Computed values

According to DFT-r2SCAN, La₂MnGa₆ in Fm3̄m, no. 225 has an absorptive part of the interband relative permittivity at 0.5 eV of 41, an absorptive part of the interband relative permittivity at 0.75 eV of 30, an absorptive part of the interband relative permittivity at 1 eV of 31, an absorptive part of the interband relative permittivity at 1.25 eV of 32, an absorptive part of the interband relative permittivity at 1.5 eV of 29 and an absorptive part of the interband relative permittivity at 2 eV of 21. According to r2SCAN+rVV10, BaPt₂Bi₂ in P2₁/m, no. 11 has an absorptive part of the interband relative permittivity at 0.5 eV of 62, an absorptive part of the interband relative permittivity at 0.75 eV of 36, an absorptive part of the interband relative permittivity at 1 eV of 26, an absorptive part of the interband relative permittivity at 1.25 eV of 20, an absorptive part of the interband relative permittivity at 1.5 eV of 16 and an absorptive part of the interband relative permittivity at 2 eV of 12. According to DFT-r2SCAN, CaMgIn3 in I-4m2 has an absorptive part of the interband relative permittivity at 0.5 eV of 15, an absorptive part of the interband relative permittivity at 0.75 eV of 15, an absorptive part of the interband relative permittivity at 1 eV of 21, an absorptive part of the interband relative permittivity at 1.25 eV of 30, an absorptive part of the interband relative permittivity at 1.5 eV of 28 and an absorptive part of the interband relative permittivity at 2 eV of 30. According to DFT-r2SCAN, CaAg₂ZnIn in Imm2, no. 44 has an absorptive part of the interband relative permittivity at 0.5 eV of 62, an absorptive part of the interband relative permittivity at 0.75 eV of 46, an absorptive part of the interband relative permittivity at 1 eV of 25, an absorptive part of the interband relative permittivity at 1.25 eV of 17, an absorptive part of the interband relative permittivity at 1.5 eV of 25 and an absorptive part of the interband relative permittivity at 2 eV of 12. At the DFT-r2SCAN level, TiMnP in P6̄2m, no. 189 shows an absorptive part of the interband relative permittivity at 0.5 eV of 61, an absorptive part of the interband relative permittivity at 0.75 eV of 47, an absorptive part of the interband relative permittivity at 1 eV of 37, an absorptive part of the interband relative permittivity at 1.25 eV of 31, an absorptive part of the interband relative permittivity at 1.5 eV of 27 and an absorptive part of the interband relative permittivity at 2 eV of 23. At the DFT-r2SCAN level, HfRh2 in Cmmm shows an absorptive part of the interband relative permittivity at 3 eV of 21 and an absorptive part of the interband relative permittivity at 5 eV of 13. According to DFT-r2SCAN, SrLaCuSi3 in Fmmm has an absorptive part of the interband relative permittivity at 3 eV of 14 and an absorptive part of the interband relative permittivity at 5 eV of 8.5. According to DFT-r2SCAN, Rh5Ir in C2/m has an absorptive part of the interband relative permittivity at 0.5 eV of 125, an absorptive part of the interband relative permittivity at 0.75 eV of 72, an absorptive part of the interband relative permittivity at 1 eV of 58, an absorptive part of the interband relative permittivity at 1.25 eV of 53, an absorptive part of the interband relative permittivity at 1.5 eV of 50 and an absorptive part of the interband relative permittivity at 2 eV of 33. According to r2SCAN+U, LaZn3Ti4O12 in Im-3 has an absorptive part of the interband relative permittivity at 3 eV of 0.36 and an absorptive part of the interband relative permittivity at 5 eV of 6.2. At the DFT-r2SCAN level, Zr₄Ru₃Zn in Pmmm, no. 47 shows an absorptive part of the interband relative permittivity at 0.5 eV of 24, an absorptive part of the interband relative permittivity at 0.75 eV of 30, an absorptive part of the interband relative permittivity at 1 eV of 32, an absorptive part of the interband relative permittivity at 1.25 eV of 37, an absorptive part of the interband relative permittivity at 1.5 eV of 37 and an absorptive part of the interband relative permittivity at 2 eV of 25. At the DFT-r2SCAN level, ScZrSnC in P3̄m1, no. 164 shows an absorptive part of the interband relative permittivity at 0.5 eV of 30, an absorptive part of the interband relative permittivity at 0.75 eV of 25, an absorptive part of the interband relative permittivity at 1 eV of 21, an absorptive part of the interband relative permittivity at 1.25 eV of 18, an absorptive part of the interband relative permittivity at 1.5 eV of 20 and an absorptive part of the interband relative permittivity at 2 eV of 19. At the r2SCAN+rVV10 level, Ni₂PdTe₆ in P3̄1m, no. 162 shows an absorptive part of the interband relative permittivity at 3 eV of 7.5 and an absorptive part of the interband relative permittivity at 5 eV of 4.3.